Calculated properties

rev-vdW-DF2//r2SCAN+rVV10 run on α-cristobalite SiO2(101) with 4.9 single silanols per nm², reaction Zr-O-H* + TiCl4 → Zr-O-TiCl3* + HCl (next cycle's ligand exchange; following O-H* + ZrCl4 → O-ZrCl3* + HCl and then O-ZrCl3* + H2O → O-ZrCl2(OH)* + HCl and then O-ZrCl2(OH)* + H2O → O-ZrCl(OH)2* + HCl and then O-ZrCl(OH)2* + H2O → O-Zr(OH)3* + HCl; the grafted Zr is bonded to one O and one OH of the surface), 1.63 nm² cell (remark: not checked against measurements) finished: adsorption energy E_ads of the reactant (negative = exothermic) = -1.34 eV, net energy change from isolated reactants to isolated products at the most favorable site examined = -0.40 eV